Hg$_2$Ir$_3$Sc$_4$ in No. 166, (0001)-oriented surface
functional: r²SCAN
adsorption energy of whole H2 in r2SCAN: -0.16 eV

La$_6$SnTe$_7$ in No. 4, (102)-oriented surface
functional: r²SCAN
adsorption energy of whole H2 in r2SCAN: -0.20 eV

manganochromite (Cr$_2$MnO$_4$), (311)-oriented surface
functional: r²SCAN
adsorption energy of whole H2 in r2SCAN: -0.18 eV

AlGa$_3$O$_6$ in No. 2, (010)-oriented surface
functional: r²SCAN
adsorption energy of whole H2 in r2SCAN: -0.05 eV

Nb$_5$P$_4$ in No. 87, (110)-oriented surface
functional: r²SCAN
adsorption energy of whole H2 in r2SCAN: -0.28 eV

hollandite BaO$_{12}$Ti$_6$ in No. 87, (100)-oriented surface
functional: r²SCAN
adsorption energy of whole H2 in r2SCAN: -0.11 eV

InSY$_3$ in No. 62, (103)-oriented surface
functional: r²SCAN
adsorption energy of whole H2 in r2SCAN: -0.21 eV

CsTe$_3$W$_3$ in No. 176, (10-10)-oriented surface
functional: r²SCAN
adsorption energy of whole H2 in r2SCAN: -0.07 eV